1. InCuGeS4 (space group I-4, no. 82), under biaxial strain of +2% in the (100) plane: DFT (r2SCAN) atomic volume 22.8 Å³/atom
2. V3Ta2HfC6 (space group P4/mmm, no. 123): DFT (PBEsol) (remark: without LO-TO splitting) highest-frequency Γ mode without LO–TO splitting 767 cm-1
3. Zr3Cu2 (space group I4/mmm), at 4 GPa: hybrid DFT (HSE06) lowest optical phonon frequency at Γ (imaginary shown as negative) 110.1 cm-1
4. niobium pentoxide (space group C2/m, no. 12), uniaxial strain ε = +0.8% along [100]: DFT (r2SCAN) static dielectric constant 38.8; vs observed: unstrained Nb2O5 (amorphous): static permittivity 40
5. TaAlPb2O6 (space group Fm-3m, no. 225): SevenNet-l3i5 (machine-learned potential) Poisson's ratio (Hill) 0.297, polycrystalline longitudinal sound velocity 5.481 km/s, vt (polycrystal) 2.947 km/s, θD from elastic constants 422.9 K
6. gallium niobate (space group C2/m, no. 12): DD-r2SCANH+SOC calculated E_gap 6.21 eV
7. ZrPt2S4Te2 (space group P3m1, no. 156), fixed Hf2ZrS4Te2 cell: rVV10 (remark: without LO-TO splitting) highest-frequency Γ mode without LO–TO splitting 298 cm-1
8. AuLa2Si (space group Pmmm, no. 47): DFT (r2SCAN) atomic volume 26.1 Å³/atom
9. Li3Ba (space group Pmmm, no. 47): DFT (PBEsol) calculated E_gap 0.00 eV
10. Ti4Bi2Sb5As (space group Amm2), -2.4% biaxial strain in the (010) plane: DFT (r2SCAN) (remark: without LO-TO splitting) highest-frequency Γ mode without LO–TO splitting 293 cm-1
11. PdP2 (space group C2/c): DFT (PBEsol) lowest optical phonon frequency at Γ (imaginary shown as negative) 117.9 cm-1, direction-averaged lattice contribution to the thermal conductivity at room temperature 35.50 W/mK, directionally averaged lattice thermal conductivity at room temperature without isotope scattering 37.68 W/mK
12. Ba2SH2 (space group P-3m1, no. 164): DFT (PBEsol) harmonic mean of the directional hole effective masses 0.602 m0, modulus of rigidity (Hill average) 20.18 GPa, Hill Young's modulus EH 51.22 GPa, c11 62.57 GPa, c12 21.71 GPa
13. Ir3WTi4 (space group I4/mmm, no. 139): DFT (PBEsol) DOS within ~0.2 eV of EF 0.535 states/eV per atom, modulus of rigidity (Hill average) 83.79 GPa, Hill Young's modulus EH 225.2 GPa, c11 378.5 GPa, c12 165.0 GPa, c13 168.3 GPa
14. AlPtO4 (space group Cmmm, no. 65): DFT (r2SCAN) electron-phonon coupling constant λ 0.122, electron mean free path λ (300 K) 15.66 nm
15. Si2Ge3C (space group Imm2, no. 44): DFT (PBEsol) (remark: without LO-TO splitting) highest-frequency Γ mode without LO–TO splitting 644 cm-1
16. Al2PtRu (space group P4/mmm, no. 123): hybrid DFT (HSE06) (remark: without LO-TO splitting) highest-frequency Γ mode without LO–TO splitting 338 cm-1